DFT results

MnGe2Se4 (Pnma, #62), (211) facet by r2SCAN (remark: may be polar) -> surface energy γ 0.30 J/m²
Ta3TiB4 (Cm, #8), (22-1) facet by r2SCAN -> surface energy γ 3.37 J/m²
CaGeN (P4/nmm), (110) surface by r2SCAN -> surface energy γ 0.54 J/m²
SnCd2SiP4 (I-4, #82), (103) facet by r2SCAN (remark: may be polar) -> surface energy γ 0.84 J/m²
Ti3SiO (Cmcm), (130) surface by r2SCAN -> surface energy γ 1.58 J/m²
NiAs-type ScTe, (10-12) facet by PBEsol -> surface energy γ 0.80 J/m²
Cu2MgGeTe4 (I-42m), (001) surface by r2SCAN -> surface energy γ 0.32 J/m²
Rb2N2Cl (C2/m, #12), (101) facet by r2SCAN+rVV10 -> surface energy γ 0.28 J/m²
WCaBa2O6 (I4/m, #87), (110) facet by r2SCAN+rVV10 -> surface energy γ 1.24 J/m²
V3Ni (Pm-3n), (100) surface by r2SCAN -> surface energy γ 2.88 J/m²
Ba2CdTe3 (Pnma), (102) surface by r2SCAN+rVV10 -> surface energy γ 0.56 J/m²
PtLa2Si2 (C2/m, #12), (001) facet by r2SCAN -> surface energy γ 0.94 J/m²
Pr3AsSe2 (P-3m1, #164), (01-12) facet by r2SCAN -> surface energy γ 0.59 J/m²
AgZnGaS3 (C2221), (100) surface by r2SCAN -> surface energy γ 0.55 J/m²
Be3Mo (R-3m, #166), (01-12) facet by r2SCAN -> surface energy γ 3.22 J/m²
Ta4TiBa3O15 (Pc, #7), (101) facet by r2SCAN (remark: perhaps lowered by a distortion) -> surface energy γ 1.14 J/m²